DFT results

- clean RuAl(110) surface, surface Ru atom (bonded to H, 6 Al and 4 Ru, and to C and N of the adsorbate; 0.2 Å above the adsorbate-free surface's top heavy atom) beside reacted Ta(NMe2)5 (split into C8H24N4Ta (on Al and Ru), C2H5N (on Al and Ru) and H (on Ru)), at a coverage of 1.00/nm²: r2SCAN+rVV10 (remark: other products may be lower) interatomic distance of the Ru-N bond (substrate to adsorbate) 2.15 Å